Calculated properties

Q: What does PBEsol give for the (110) surface plane of Bi1 Cu1 Sn1 Te3 (P2$_1$/m) (7.7 Å thin film)?
A: The surface energy is 0.28 J m-2.

Q: What does MACE-MPA-0 (machine-learned potential) give for V2Mo5 (C2/m)?
A: The Hill-averaged shear modulus G$_H$ is 99.69 GPa, the Young's modulus (Voigt–Reuss–Hill average) is 268.6 GPa, the isotropic Poisson ratio (VRH) is 0.347, the v$_L$ (polycrystal) is 6.831 km/s, the S-wave velocity of the polycrystalline material is 3.305 km/s and the θ$_D$ from the mean sound velocity is 447.2 K.

Task: estimate the MACE-MPA-0 (machine-learned potential) result for Hf1 Hg1 Li4 (C2/m).
Answer: ΔE$_f$ 0.08 eV atom⁻¹

Q: What does HISS give for Al1 C2 Cr1 Ti4 (P$\bar{6}$m2)?
A: The calculated band gap is 0.00 eV.

Task: estimate the MS-PBEl result for Mg1 Y1 Zn4 (P6/mmm).
Answer: near-Fermi-level density of states (DOS, window half-width ≈ 0.4 eV) 0.459 states/eV per atom

Q: What does PBEsol give for the (100) surface plane of Ir4 Ni1 (I4/m) (11.9 Å thin film)?
A: The near-Fermi-level density of states (DOS, window half-width ≈ 0.2 eV) is 1.257 states/eV per atom.

Task: estimate the WC result for Al2 Ga1 Ir2 La2 (C2/m).
Answer: near-Fermi-level density of states (DOS, window half-width ≈ 0.4 eV) 0.610 states/eV per atom

Task: estimate the PBEsol result for Au substituting for Mg in MgC2 (P42/mnm) (6.25% Au).
Answer: net spin magnetic moment per cell 1 Bohr magnetons and maximum spin magnetic moment on a single atom 0.335 Bohr magnetons

Q: What does optB88-vdW give for a thin film exposing the (100) face of Ca2 Sr1 Zn2 (thickness ≈ 9 Å, indices referred to the ordered cell)?
A: The WF is 2.91 eV.

Q: What does r2SCAN+D3(BJ)-ATM give for Ti6CO2 (Pnnm)?
A: The near-Fermi-level density of states (DOS, window half-width ≈ 0.4 eV) is 0.681 states/eV per atom.

Q: What does SOGGA give for Al3 Co1 Ni1 W3 (P$\bar{6}$2c) (remark: doubtful: it includes the strain energy of another functional's geometry)?
A: The ΔH$_{mix}$ relative to W$_3$Co$_2$Al$_3$ (P$\bar{6}$2m) and W$_3$Ni$_2$Al$_3$ (P$\bar{6}$2m) is 5.877 meV per atom.

Q: What does HSE06 give for the (100) surface plane of Cu1 F6 Ni1 Sr1 (C2) (10.8 Å thin film)?
A: The calculated band gap is 4.24 eV.

Task: estimate the PBE0 result for Cu3 O8 P2 (R3) (remark: not the ground state; doubtful).
Answer: calculated largest spacing between adjacent energy levels near the Fermi level 4.158 eV

Q: What does PET-OMat-S (machine-learned potential) give for the (110) surface plane of Fe1 Pd3 Ti4 (P4/mmm) (8.0 Å thin film)?
A: The surface energy is 1.69 J m-2.

Task: estimate the r2SCAN result for Ag replacing Ni (Ag$_\text{Ni}$) in Al2 Ni1 Sr1 (R3m) (25% Ag substitution).
Answer: near-Fermi-level density of states (DOS, window half-width ≈ 0.4 eV) 0.528 states/eV per atom

Task: estimate the LDA result for Sn replacing Sc (Sn$_\text{Sc}$) in NaCl-type ScS (site fraction 1/16) (remark: doubtful: it includes the strain energy of another functional's geometry).
Answer: substitutional energy 4.92 eV